[r²SCAN] Mo3Sb7 [Im-3m]: volume = 22.3 Å^3/atom
[MS1] LaB4C4 [P-6m2], ε_biax = +2.4% in the (0001) plane, all other strains zero: D(E) averaged from about 0.2 eV below to about 0.2 eV above E_F = 0.399 states/eV per atom, total energy per atom referenced to zero strain = 24.58 meV/atom, average of the two in-plane principal stresses (tension taken as positive) = 11.86 GPa
[MACE-MPA-0 (machine-learned potential)] RhCoCdAl [F-43m]: lowest zone-center optical phonon frequency (negative if imaginary) = 170.6 cm⁻¹
[GGA-PBEsol] BaMgAgGa [R3m], uniaxial [0001] strain of +2.4%: volume = 27.8 Å^3/atom